Calculated properties

Hf4ZrSe6Te4 (P3m1), neutral Te vacancy (site 3 of 4), 45-atom cell, from the pure elements / r²SCAN+D3(BJ)-ATM (remark: doubtful: it includes the strain energy of another functional's geometry) / ΔE_f 2.64 eV
BeHg6Te7 (R3, #146), neutral missing tellurium atom (site 3 of 3), 28-atom cell, from the pure elements / hybrid DFT (HSE06) (remark: doubtful: it includes the strain energy of another functional's geometry) / ΔE_f 1.63 eV
Sc5GaN6 (C2/m), neutral N vacancy (site 2 of 2), 36-atom cell, from the pure elements / mBEEF (remark: doubtful: it includes the strain energy of another functional's geometry) / ΔE_f 3.61 eV
YGa6Al (P4/mmm, #123), neutral carbon in an interstitial position, 64-atom cell, from the pure elements / r²SCAN-L (remark: doubtful: it includes the strain energy of another functional's geometry) / ΔE_f 1.46 eV
ScBi3O6 (P21/c, #14), neutral missing oxygen atom (site 1 of 3), 40-atom cell, from the pure elements / r²SCAN+rVV10 / ΔE_f 3.93 eV
Ta3NbMo2 (P4/mmm), neutral Nb-on-Ta antisite (8-fold site), 24-atom cell, from the pure elements / r²SCAN+SOC (remark: doubtful: it includes the strain energy of another functional's geometry) / ΔE_f 0.14 eV
CaCu3Sn4O12 (Im-3, #204), neutral missing tin atom, 40-atom cell, from the pure elements / DFT (r2SCAN) (remark: doubtful) / ΔE_f 8.06 eV
Zr2PdNiCu2Ga2 (P-4m2), neutral Cu vacancy (14-fold site), 32-atom cell, from the pure elements / r²SCAN+rVV10 / ΔE_f 0.24 eV
VMoF6 (R-3), neutral Mo-on-V antisite, 32-atom cell, from the pure elements / DFT (r2SCAN) (remark: doubtful: two programs disagree under PBEsol) / ΔE_f 2.94 eV
TaTi2SnS8 (C2/m), neutral S vacancy (site 3 of 4), 24-atom cell, from the pure elements / HSE06+D3(BJ) (remark: doubtful: it includes the strain energy of another functional's geometry) / ΔE_f 2.18 eV
ZrAuAl2 (P4/mmm, #123), neutral aluminum-on-gold antisite, 32-atom cell, from the pure elements / PET-OMAD-S (machine-learned potential) / ΔE_f -0.01 eV
BaAg2GeS4 (I222, #23), neutral missing sulfur atom, 32-atom cell, from the pure elements / hybrid DFT (HSE06) (remark: doubtful: it includes the strain energy of another functional's geometry) / ΔE_f 1.85 eV